Simulation summary

Formula & Symmetry & Case & Method & Theoretical band gap [eV] & observed \\
\hline
hafnium orthosilicate & Cmmm & (010) slab, d$_{slab}$ = 6.6 Å & HSE06@PBE & 3.97 & bulk HfSiO4 (amorphous): band gap = 6.0 eV \\
IGZO & R3m & (11$\bar{2}$0) slab, d$_{slab}$ = 6.6 Å & LDA & 1.67 & bulk InGaZnO4 (R-3m): band gap = 3.5 eV (single crystal) \\